formula & method & Hirshfeld charge on the Ti in the first product [e] & Cl-H distance (new bond in the second product) [Å] & Cl-H Mayer bond order (new bond in the second product) & Hirshfeld charge on the Cl in the second product [e] \\
\hline
bimolecular gas-phase abstraction step Cl + Ti(CH3)Cl3 → Ti(CH2)Cl3 + HCl & ωB97X-D3(BJ) & 0.43 & 1.28 & 0.99 & -0.13 \\